According to r2SCAN, Pt2PdSn (space group P4/mmm) has a weighted surface energy of the Wulff shape of 1.51 J m⁻², an area fraction of the dominant facet family in the Wulff shape of 41 %, a Wulff shape flatness of 1.04, an elongation of the Wulff shape of 1, a sphericity of the Wulff shape of 0.95 and an energy of formation of a 5 nm nanocrystal of -0.256 eV per atom.

At the r2SCAN+rVV10 level, SbS (space group P2_1/c) shows a weighted surface energy of the Wulff shape of 0.19 J m⁻², an area fraction of the dominant facet family in the Wulff shape of 27 %, a Wulff shape flatness of 1.07, an elongation of the Wulff shape of 1.16, a sphericity of the Wulff shape of 0.94 and an energy of formation of a 5 nm nanocrystal of -0.180 eV per atom.

At the r2SCAN+rVV10 level, Zr6TaIn3C6Bi2 (space group P-3m1) (face: (0 1 7)) shows a weighted surface energy of the Wulff shape of 0.55 J m⁻², an area fraction of the dominant facet family in the Wulff shape of 71 %, a Wulff shape flatness of 5.36, an elongation of the Wulff shape of 1, a sphericity of the Wulff shape of 0.57 and an energy of formation of a 5 nm nanocrystal of -0.599 eV per atom.

At the r2SCAN level, Fe4BSb2 (space group I4/mcm) shows a weighted surface energy of the Wulff shape of 0.46 J m⁻², an area fraction of the dominant facet family in the Wulff shape of 84 %, a Wulff shape flatness of 1, an elongation of the Wulff shape of 2.69, a sphericity of the Wulff shape of 0.73 and an energy of formation of a 5 nm nanocrystal of 0.095 eV per atom.

According to r2SCAN, GaFe6Sb3 (space group P6_3/m) has a weighted surface energy of the Wulff shape of 0.61 J m⁻², a Wulff shape flatness of 1, an elongation of the Wulff shape of 2.06, a sphericity of the Wulff shape of 0.86 and an energy of formation of a 5 nm nanocrystal of 0.171 eV per atom.

At the r2SCAN+rVV10 level, fcc La shows a weighted surface energy of the Wulff shape of 0.89 J m⁻², a Wulff shape flatness of 1, an elongation of the Wulff shape of 1, a sphericity of the Wulff shape of 0.96 and an energy of formation of a 5 nm nanocrystal of 0.256 eV per atom.

At the r2SCAN level, YN (space group P6_3/mmc) shows a weighted surface energy of the Wulff shape of 1.19 J m⁻², an area fraction of the dominant facet family in the Wulff shape of 41 %, a Wulff shape flatness of 1.2, an elongation of the Wulff shape of 1, a sphericity of the Wulff shape of 0.86 and an energy of formation of a 5 nm nanocrystal of -1.677 eV per atom.

At the r2SCAN level, TaZnSi2N4 (space group P-6m2) shows a weighted surface energy of the Wulff shape of 0.44 J m⁻², an area fraction of the dominant facet family in the Wulff shape of 84 % and an elongation of the Wulff shape of 1.

At the r2SCAN+U level, hollandite TiO2 (space group I4/m) shows a weighted surface energy of the Wulff shape of 0.58 J m⁻², an area fraction of the dominant facet family in the Wulff shape of 69 %, a Wulff shape flatness of 1, an elongation of the Wulff shape of 1.94, a sphericity of the Wulff shape of 0.83 and an energy of formation of a 5 nm nanocrystal of -3.169 eV per atom. In the lab, TiO2 (rutile, P42/mnm) shows a mean surface energy of 2.2 J/m² (calorimetry).

At the r2SCAN level, PdLi2H2 (space group I4/mmm) shows a weighted surface energy of the Wulff shape of 0.48 J m⁻², an area fraction of the dominant facet family in the Wulff shape of 49 %, a Wulff shape flatness of 1.83, an elongation of the Wulff shape of 1, a sphericity of the Wulff shape of 0.80 and an energy of formation of a 5 nm nanocrystal of -0.419 eV per atom.

According to r2SCAN+rVV10, Ta4Se9 (space group Cmcm) has a weighted surface energy of the Wulff shape of 0.37 J m⁻², an area fraction of the dominant facet family in the Wulff shape of 43 %, a Wulff shape flatness of 2.01, an elongation of the Wulff shape of 1.7, a sphericity of the Wulff shape of 0.79 and an energy of formation of a 5 nm nanocrystal of -0.767 eV per atom.

According to r2SCAN+rVV10, K3Y2Sc4Ni4Bi5Se2 (space group R3m) has a weighted surface energy of the Wulff shape of 0.46 J m⁻², an area fraction of the dominant facet family in the Wulff shape of 67 %, a Wulff shape flatness of 3.88, an elongation of the Wulff shape of 1, a sphericity of the Wulff shape of 0.68 and an energy of formation of a 5 nm nanocrystal of -0.786 eV per atom.

According to rev-vdW-DF2, Sb2Te3 (space group C2/m) has a weighted surface energy of the Wulff shape of 0.32 J m⁻², an area fraction of the dominant facet family in the Wulff shape of 30 %, a Wulff shape flatness of 1.51, an elongation of the Wulff shape of 1.25, a sphericity of the Wulff shape of 0.87 and an energy of formation of a 5 nm nanocrystal of -0.014 eV per atom.

According to r2SCAN+rVV10, Sc2S3 (space group Fddd) has a weighted surface energy of the Wulff shape of 0.71 J m⁻², an area fraction of the dominant facet family in the Wulff shape of 49 %, a Wulff shape flatness of 1.12, an elongation of the Wulff shape of 1.05, a sphericity of the Wulff shape of 0.84 and an energy of formation of a 5 nm nanocrystal of -2.081 eV per atom.

According to r2SCAN+rVV10, Ga10Zn3As4Te12 (space group P-43n) has a weighted surface energy of the Wulff shape of 0.54 J m⁻², an area fraction of the dominant facet family in the Wulff shape of 98 %, a Wulff shape flatness of 1, an elongation of the Wulff shape of 1, a sphericity of the Wulff shape of 0.91 and an energy of formation of a 5 nm nanocrystal of -0.311 eV per atom.

According to r2SCAN, NaSc5Ir4Au2 (space group P4/mmm) has a weighted surface energy of the Wulff shape of 1.09 J m⁻², an area fraction of the dominant facet family in the Wulff shape of 52 %, a Wulff shape flatness of 2.37, an elongation of the Wulff shape of 1, a sphericity of the Wulff shape of 0.80 and an energy of formation of a 5 nm nanocrystal of -0.771 eV per atom.

At the r2SCAN+rVV10 level, rocksalt LaTe shows a weighted surface energy of the Wulff shape of 0.57 J m⁻², an area fraction of the dominant facet family in the Wulff shape of 100 %, a Wulff shape flatness of 1, an elongation of the Wulff shape of 1, a sphericity of the Wulff shape of 0.81 and an energy of formation of a 5 nm nanocrystal of -1.665 eV per atom.

According to r2SCAN, TaSbO4F2 (space group P-3m1) has a weighted surface energy of the Wulff shape of 0.49 J m⁻², an area fraction of the dominant facet family in the Wulff shape of 87 % and a Wulff shape flatness of 1.

At the r2SCAN+rVV10 level, CsCu2NbSe2S2 (space group P-4) shows a weighted surface energy of the Wulff shape of 0.27 J m⁻², an area fraction of the dominant facet family in the Wulff shape of 73 %, a Wulff shape flatness of 1, an elongation of the Wulff shape of 2.32, a sphericity of the Wulff shape of 0.81 and an energy of formation of a 5 nm nanocrystal of -0.841 eV per atom.

At the r2SCAN+U+rVV10 level, GaFeO3 (space group R-3) shows a weighted surface energy of the Wulff shape of 1.66 J m⁻², an area fraction of the dominant facet family in the Wulff shape of 29 %, a Wulff shape flatness of 1.11, an elongation of the Wulff shape of 1, a sphericity of the Wulff shape of 0.95 and an energy of formation of a 5 nm nanocrystal of -1.786 eV per atom.

According to r2SCAN, Co10As3 (space group P6_3/mmc) has a weighted surface energy of the Wulff shape of 1.09 J m⁻², an area fraction of the dominant facet family in the Wulff shape of 65 %, a Wulff shape flatness of 1, an elongation of the Wulff shape of 1.63, a sphericity of the Wulff shape of 0.90 and an energy of formation of a 5 nm nanocrystal of 0.149 eV per atom.

According to r2SCAN, Fe2Mn2BAs2 (space group I4/m) has a weighted surface energy of the Wulff shape of 0.90 J m⁻², an area fraction of the dominant facet family in the Wulff shape of 68 %, a Wulff shape flatness of 1, an elongation of the Wulff shape of 1.53, a sphericity of the Wulff shape of 0.85 and an energy of formation of a 5 nm nanocrystal of -0.121 eV per atom.

At the PBEsol level, Al6Ga3CdHg3Pd3Ir8 (space group Pmm2) shows a weighted surface energy of the Wulff shape of 0.87 J m⁻², an area fraction of the dominant facet family in the Wulff shape of 63 %, a Wulff shape flatness of 3.35, an elongation of the Wulff shape of 1.01, a sphericity of the Wulff shape of 0.70 and an energy of formation of a 5 nm nanocrystal of -0.504 eV per atom.

At the r2SCAN+rVV10 level, Zn13K2Te14 (space group P-4m2) shows a weighted surface energy of the Wulff shape of 0.34 J m⁻², an area fraction of the dominant facet family in the Wulff shape of 37 %, a Wulff shape flatness of 1.95, an elongation of the Wulff shape of 1, a sphericity of the Wulff shape of 0.85 and an energy of formation of a 5 nm nanocrystal of -0.506 eV per atom.

According to r2SCAN, Sc4Pd3Si (space group Im-3m) has a weighted surface energy of the Wulff shape of 1.31 J m⁻², a Wulff shape flatness of 1, an elongation of the Wulff shape of 1, a sphericity of the Wulff shape of 0.95 and an energy of formation of a 5 nm nanocrystal of -0.667 eV per atom.

At the PBEsol level, Li2B3C3 (space group P6_3/mcm) (face: (0 0 1)) shows a weighted surface energy of the Wulff shape of 1.45 J m⁻², an area fraction of the dominant facet family in the Wulff shape of 45 %, a Wulff shape flatness of 2.46, an elongation of the Wulff shape of 1, a sphericity of the Wulff shape of 0.82 and an energy of formation of a 5 nm nanocrystal of -0.061 eV per atom.

According to r2SCAN, GaHf3C2 (space group P-3m1) has a weighted surface energy of the Wulff shape of 1.87 J m⁻², an area fraction of the dominant facet family in the Wulff shape of 80 %, a Wulff shape flatness of 1, an elongation of the Wulff shape of 1, a sphericity of the Wulff shape of 0.85 and an energy of formation of a 5 nm nanocrystal of -0.692 eV per atom.

At the r2SCAN+rVV10 level, ZnSe2 (space group P4_2/m) (remark: with most of the surface rearranged) shows a weighted surface energy of the Wulff shape of 0.41 J m⁻², a Wulff shape flatness of 1, an elongation of the Wulff shape of 1.24, a sphericity of the Wulff shape of 0.94 and an energy of formation of a 5 nm nanocrystal of -0.307 eV per atom.

According to r2SCAN, Hf8B4O3 (space group R-3m) has a weighted surface energy of the Wulff shape of 1.89 J m⁻², a Wulff shape flatness of 1, an elongation of the Wulff shape of 1.06, a sphericity of the Wulff shape of 0.89 and an energy of formation of a 5 nm nanocrystal of -1.263 eV per atom.

At the r2SCAN+rVV10 level, beta-Y2Si2O7 (space group C2/m) shows a weighted surface energy of the Wulff shape of 1.39 J m⁻², an area fraction of the dominant facet family in the Wulff shape of 37 %, a Wulff shape flatness of 1.1, an elongation of the Wulff shape of 1.1, a sphericity of the Wulff shape of 0.92 and an energy of formation of a 5 nm nanocrystal of -3.404 eV per atom.

According to r2SCAN, Si4O7Te (space group P-3m1) (remark: with most of the surface rearranged) has a weighted surface energy of the Wulff shape of 0.48 J m⁻², an area fraction of the dominant facet family in the Wulff shape of 70 %, a Wulff shape flatness of 1, an elongation of the Wulff shape of 1.72, a sphericity of the Wulff shape of 0.87 and an energy of formation of a 5 nm nanocrystal of -2.470 eV per atom.

According to r2SCAN+rVV10, Hf9Bi6Te16 (space group P-1) has a weighted surface energy of the Wulff shape of 0.31 J m⁻², an area fraction of the dominant facet family in the Wulff shape of 58 %, a Wulff shape flatness of 3.04, an elongation of the Wulff shape of 1.03, a sphericity of the Wulff shape of 0.72 and an energy of formation of a 5 nm nanocrystal of -0.636 eV per atom.